Calculated properties

monoclinic ScYGe2O7 (C2) by r2SCANh => computed band gap 5.71 eV
hexagonal NiPdV (P-6m2) by r2SCAN+rVV10 => volume 12.7 Å³ per atom
MoTaCN (P31m) by DFT (LDA) (remark: doubtful: it includes the strain energy of another functional's geometry) => formation energy -0.70 eV per atom
monoclinic PbBrI (P21/m), ε_biax = +2% in the (100) plane, all other strains zero by DSH => computed smallest direct gap 3.964 eV
Ac2PH2Br (P-3m1) by DFT-PBEsol => computed band gap 1.32 eV
BaRh2GeAs (Fmm2) by DFT-PBEsol => density of states within about 0.4 eV of the Fermi level 0.496 states/eV per atom, highest zone-centre vibration of the computed cell 267.9 cm⁻¹
rhombohedral CdK2RbCsAs2 (R3m) by TPSS (remark: doubtful: it includes the strain energy of another functional's geometry) => formation energy -0.42 eV per atom
AgIn2 (Fm-3m) by DFT (LDA) => formation energy -0.07 eV per atom